Calculated properties

HfBa₂O₄ in I4/mmm, no. 139
functional: PBEsol
formation energy: -3.22 eV/atom

Ga₄Pd₃Y in P4/mmm, no. 123
functional: PBEsol
formation energy: -0.63 eV/atom